reaction Pt(CH3)3(Cp)* → Pt(CH3)3* + (Cp)* on Si-terminated PtSi(011) (axes b < a < c)
functional: RPBE//rev-vdW-DF2
remark: this method puts whole depositions too far uphill
ΔE of reaction with adsorbates at infinite separation: -1.53 eV

CuAu-ordered Ga0.5Al0.5As (space group P-4m2), Na_Al center, an ordered alloy
functional: r2SCAN with HSE06 band edges
remark: a further charge may be stable
highest thermodynamically stable charge state: 0.00 e
lowest charge state that is stable: -2 e

bare Mo(110), Cl atom (bonded to Al, and to Mo of the surface) of intact adsorbed AlCl3, coverage 0.89 per nm²
functional: PBEsol ΔSCF on r2SCAN+rVV10 geometries
remark: its lab check passed, but had no case like this; at best metastable, as a reacted form is lower
Cl 2p3/2 core-level binding energy relative to E_F (calibrated against one experimental peak): 198.93 eV

gas-phase dissociation ReO3(OMe) → ReO3 + OCH3
functional: PBE0-D3(BJ)//ωB97X-D3(BJ)
remark: not checked against measurements
ΔE_diss(0 K): 4.11 eV

Rh (space group Fm-3m), free-standing (111) slab, 1.76 nm thick,, 8 atomic layers, with 8 H atoms/nm² adsorbed in an ordered layer on the top face, 300 K, current along [1-21]
functional: r²SCAN
remark: not checked against measurements; magnetic here, unlike the bulk, perhaps spuriously; functionals differ widely on its moments
ballistic conductance per unit width: 38.5 G₀/nm
ballistic conductance per unit area: 1.70 ×10¹⁵ S/m²
ballistic conductance per unit area normalised by its bulk value: 0.736
σ/σ_bulk in the constant relaxation time approximation with τ = τ_bulk: 0.558
majority-spin fraction of the ballistic conductance: 50 %

As1 Ga1, Re_Ga center
functional: HSE
d_NN(Re–As) at q = +1: 2.40 Å
rhenium displacement from the lattice site in the +1 charge state: 0.06 Å
d_NN(Re–As) at q = 0: 2.38 Å
rhenium displacement from the lattice site in the 0 charge state: 0.03 Å

Si-H scission by H2O (aq., Si(SiH3)(SnH3)(OH)-H cluster for SiGeSn), 3 further explicit waters, in pure water, direct path with no adduct
functional: ωB97M-V/C-PCM//B3LYP-D4
remark: this method missed its lab check
Gibbs free energy of activation ΔG‡ at 25 °C for the greatest climb from the reactants or any previously reached minimum: 117.7 kJ/mol
common logarithm of the transition-state theory (TST) rate per bond per second in pure water at 25 °C: -7.8

clean MgO(100) surface, surface Mg atom (bonded to 5 O, and to Cl of the adsorbate; 0.1 Å above the adsorbate-free surface's top heavy atom; one of 2 alike) beside intact adsorbed SiH2Cl2, coverage 0.71 per nm²
functional: r2SCAN ΔSCF on r2SCAN+rVV10 geometries
remark: its lab check passed, but had no case like this; its calibration, in a metal, may not carry over; a bond of the surface opens
Mg 2p3/2 core-level binding energy (CLBE, from the surface's pre-adsorption vacuum level, aligned to one measured peak): 53.87 eV

ligand redistribution Al(C2H5)3(g) + SiH2Cl2(g) → Al(C2H5)2Cl(g) + SiH2ClCH2CH3(g)
functional: transition-state theory with Eckart tunneling on r2SCAN-D4//ωB97X-D3(BJ)
remark: not checked against measurements
log10 k_HPL at 100 °C (k in cm³/molecule/s): -22.2
log10 k_HPL at 200 °C (k in cm³/molecule/s): -20.8
log10 k_HPL at 300 °C (k in cm³/molecule/s): -19.9
log10 k_HPL at 400 °C (k in cm³/molecule/s): -19.2

Ru(0001) surface with a 1/4 ML p(2×2) oxygen adlayer in hcp hollow sites, C atom (bonded to 3 C) of intact adsorbed Pt(MeCp)Me3, coverage 0.99 per nm²
functional: r2SCAN on r2SCAN+rVV10 geometries
remark: partly dissociated, with a bond stretched by over 18%
ground-state QTAIM charge of C: -0.05 e
Bader charge of C with the core hole (hole charge included): -1.21 e
Bader electrons gained by the adsorbate upon core-hole creation (overestimates the charge transfer): 0.69

H⁺ release from [Cr(H2O)6]²⁺ yielding [Cr(OH)(H2O)4]⁺ + H2O in water
functional: PBE0-D3(BJ)/SMD//B3LYP-D4 with 12 explicit outer waters
remark: the same calculation in ωB97M-V/SMD missed its lab check; the method's mean absolute error on like measurements is 2.2 log units
pKa (25 °C): 3.4

ordinary Si–Si bond in the vicinity of the Si(001)/Si4O5N2 interface, 0.1 Å into the amorphous Si4O5N2 from interface 2, total charge 0, reaction: among the atoms of Si-Si + H2O, a step that breaks Si-Si and O-H and forms Si-H, Si-O and Si-H
functional: r²SCAN
remark: one path at one site in one model; not checked against measurements
reaction energy, ΔE: 1.38 eV

alpha-quartz SiO2, V_Si center, net spin 0 μB at charge -2 and 1 μB at charge -3
functional: DD-r2SCAN
remark: an unsure charge correction
trap level E_t − E_v (3−/2−): 6.81 eV
trap depth E_c − E_t (3−/2−): 3.78 eV

gaseous Li8(OtBu)8 in the saturated vapor over solid Li8(OtBu)8, molecular crystal, space group I-4, 1 formula unit per primitive cell
functional: r2SCAN+rVV10//rev-vdW-DF2
remark: the same calculation in rev-vdW-DF2 missed its lab check on differences between like compounds; melting and decomposition are ignored; the crystal's structure is less sure, from a coarse mesh
mole fraction at T(P_vap = 1 Torr): 1

gas-phase reaction SiH3(vinyl) → SiH2 + C2H4
functional: transition-state theory on CCSD(T)//PBE0-D3(BJ)
remark: not checked against measurements
log10 of the high-pressure-limit rate constant in s⁻¹ at 200 °C: -17.8
log10 of the high-pressure-limit rate constant in s⁻¹ at 300 °C: -12.3
log10 of the high-pressure-limit rate constant in s⁻¹ at 400 °C: -8.5

gas-phase reaction SiHMe(OEt)2 + H2O → SiHMe(OH)(OEt) + EtOH
functional: PBE0-D3(BJ)
remark: not checked against measurements; the barrier from the reactants' complex may be much higher
apparent enthalpy barrier of the single step at 298 K, relative to infinitely separated reactants: 84.0 kJ/mol
ΔS^‡ of the elementary step at 298 K and 1 bar, vs. separated reactants: -167 J/(mol K)